Computed values

Within hybrid DFT (HSE06), an As substitutional on N (As<sub>N</sub>) in β-Si<sub>3</sub>N<sub>4</sub> in #176 (N site with Si coordination number 3 and average bond distance 1.73 Å, supercell moment 1 μB for charge +1, 0 μB for charge 0, metastable atomic arrangement for charge 0) (remark: one charge is never the lowest (negative U)) is found to have a generalized coordinate change ΔQ, charge states +1/0 of 1.06 amu^½ Å and a peak atomic displacement for the +1/0 charge-state pair of 0.15 Å.
Within r²SCAN+rVV10, rutile TiO<sub>2</sub> with 2 Ti replaced by La and 1 oxygen vacancy in a supercell of 12 formula units (energetically most favorable arrangement found, stress-free (P1), referred to the ideal rutile cell with a ≤ b) (remark: this method missed its lab check; the rutile cell is probably only metastable; the rutile cell is partly reconstructed; the rutile cell can't hold a distortion that may lower it; the cell is polar, so this may be a frozen ferroelectric's response; undoped rutile TiO2 comes out much too soft) is found to have a wavenumber of the soft transverse optical phonon polarised along a of 108 cm-1, a wavenumber of the soft transverse optical phonon polarised along b of 68 cm-1, a wavenumber of the soft transverse optical phonon polarised along c of 74 cm-1, a soft-mode share of the a-axis lattice permittivity of 0.17, a b-axis soft-mode contribution normalized to the b-axis ionic dielectric constant of 0.11 and a Δε<sub>soft</sub>/ε<sub>ion</sub> along c of 0.13.
SiMe3(OEt) adsorbed on hydroxylated α-Al2O3(0001), with 15.3 bridging OH per nm² (not dissociated, surface concentration 0.73E14 cm-2) was studied in rev-vdW-DF2//r²SCAN+rVV10 (remark: not checked against measurements), where its energy of adsorption, negative when adsorption is favorable equals -0.74 eV.
Within HSE06 on r²SCAN geometries, an O atom (bonded to 2 In and 2 Zn; 2.78 Å from the defect) at an O vacancy holding one H (charge -1; as H on metal; the missing O was bonded to 1 In, 1 Ga and 2 Zn; nearest metals Zn at 2.0 Å, In at 2.1 Å, Zn at 2.3 Å, Ga at 2.4 Å and Zn at 2.9 Å) in In-Ga-Zn oxide (amorphous, 5:1:6 metal atomic ratio) (remark: such values missed their lab check; a learned potential made the glass; it may ionize in a larger cell; metals trap two of the electrons, and in HSE06 such forms are almost never as stable as charge +1) is found to have a ¹⁷O quadrupole coupling constant (C_Q) of 1.84 MHz.
Within r²SCAN+rVV10, a free-standing HfO<sub>2</sub> slab (parent phase: polar orthorhombic Pca21, orientation: (111), cation layers: 2) (polar axis along c, 4 H<sub>2</sub>O adsorbed on each surface and 1 H⁺ transferred from the positive to the negative surface per 45 Å² cell) (remark: not checked against measurements; some molecules are loosely bound and turn easily; sensitive to the arrangement of H; the k-mesh can miss a band edge) is found to have an electron affinity from the bulk CBM at the positive polar surface of 1.15 eV and an electron affinity of the P− face measured from the bulk E<sub>C</sub> of 0.13 eV.
scission of CH<sub>3</sub>C(CH<sub>3</sub>)O* into CH<sub>3</sub>CCH<sub>3</sub>* and O* on γ-TiAl(110) terminated by Al was studied in r²SCAN+rVV10//rev-vdW-DF2 (remark: not checked against measurements; the slab's lower magnetic state isn't used), where its reaction energy E<sub>rxn</sub>, non-interacting separate adsorbates equals -0.82 eV.
A Mg substitutional on Ga (Mg<sub>Ga</sub>) in monoclinic Ga<sub>2</sub>O<sub>3</sub> (at the 4i position with 6 O nearest neighbours at 2.00 Å on average) was studied in DFT (r2SCAN), where its Bader charge of the Mg atom in charge state -1 equals 1.76 e.
Within DFT (r2SCAN), Mg substituting for Cd at the Cd core of a 30° Shockley partial in cadmium telluride CdTe in #216 (Burgers vector 1/6⟨112⟩, line along ⟨110⟩, glide plane (111), core structure: glide set, unreconstructed, one defect per 18.5 Å of line) is found to have a distance between magnesium and its closest atom in the bulk, charge 0 of 2.8 Å, a Löwdin partial charge of Mg in the bulk for the 0 charge state of 1.36 e and a V<sub>rel</sub> in bulk (charge state 0) of -3.0 Å³.
The initial uptake of triethylaluminium after the inhibitor aniline (100 Pa; a layer with a one-molecule gap in each cell wherever it stays) on bare W(110) versus amorphous Si3N4 with 4.3 NH2 and 4.3 NH per nm² (precursor at 10 Pa) was studied in transition-state theory on optB88-vdW//r²SCAN+rVV10 (no better than guessing on published processes) (remark: r2SCAN+rVV10 missed its lab check on sticking probabilities; first steps on ideal surfaces, not a film's selectivity; one patch of a glass that a learned potential made; the slab has a lower form; this approach missed its lab check on selectivity; uptake on W(110) may be too high), where its log10(R_W(110)/R_Si<sub>3</sub>N<sub>4</sub>) for uptake at 150 °C equals 0.0, its log10(R_W(110)/R_Si<sub>3</sub>N<sub>4</sub>) for uptake at 250 °C equals 0.1 and its log10(R_W(110)/R_Si<sub>3</sub>N<sub>4</sub>) for uptake at 350 °C equals 0.6.
HfCl4 adsorbed on a full inhibitor layer of butylphosphonic acid (bound by BuPO3H2 + OH* → PC4H10O3* + H2O; 5.6 per nm²) on Cu2O(100) with 5.6 bridging OH per nm² (a model of copper's native oxide) (1.43 nm² cell, gas at 10 Pa) was studied in transition-state theory on r²SCAN+rVV10 (remark: not checked against measurements; with estimated vibrations), where its log10 θ<sub>eq</sub> of the intact molecule at 250 °C, neglecting reactions equals -10.3.
Within ωB97M-V//PBE0-D3(BJ), the gas-phase reaction Al(NMe2)3 → AlH(NMe2)2 + MeN=CH2 (remark: not checked against measurements) is found to have an enthalpy of activation at 298 K (one step) of 181.4 kJ mol⁻¹, a single-step barrier height in Gibbs free energy at 298 K and 1 bar of 177 kJ mol⁻¹, a single-step barrier height in Gibbs free energy at 500 K and 1 bar of 176 kJ mol⁻¹ and a single-step barrier height in Gibbs free energy at 700 K and 1 bar of 175 kJ mol⁻¹.
polar orthorhombic (Pca21) ZrO2 with Gd on 6.25% of the cation sites, Ge on 3.12% of the cation sites and compensating vacancies on 1.56% of the O sites (stress-free, one quasi-random Zr29Gd2GeO63 cell, uniform polarization reversal through the tetragonal structure) was studied in DFT (PBEsol) (remark: not checked against measurements; probably an upper bound), where its polarization reversal barrier equals 28.7 meV per formula unit.